Computed values

orthorhombic Hf3TiCr2Si4 [Amm2, orthorhombic], +2% axial strain in the [100] direction | DFT (r2SCAN) | maximum first-shell bond length around titanium 2.691 Å | average strain perpendicular to the loading direction -0.548 %